Compound  Space group  Theory  Result
Ac2IrBr  R-3m  r2SCAN+rVV10  Ac 6d electron count per atom (filled states) 2.0; Ac 6d-band center vs. EF (occupied states) -2.67 eV; Ac 5f electron count per atom (filled states) 0.4; Ac 5f-band center vs. EF (occupied states) -2.77 eV; Ir 5d electron count per atom (filled states) 8.0; Ir 5d-band center vs. EF (occupied states) -2.63 eV
trigonal Ba1 O6 Os1 Y1  P312, trigonal  r²SCAN  nearest-neighbour Os–O distance 1.89 Å; nearest-neighbour Y–O distance 2.24 Å; nearest-neighbour Ba–O distance 2.70 Å